DFT results

Within LDA on r2SCAN+rVV10 geometries, a slab model of the tetragonal ZrO2 (101) surface (P42/nmc, free-standing, 6 cation layers) (indexed on a 3.6 × 3.6 × 5.2 Å cell, with 2 H2O taken up on each face, doped with 1 La for Zr and 1 interstitial H per 45 Å² cell, dopants in the middle layers) (remark: not checked against measurements) is found to have a dissolution energy of hexagonal La2O3 together with H2O (displaced host cations form monoclinic ZrO2) of 0.109 eV per La.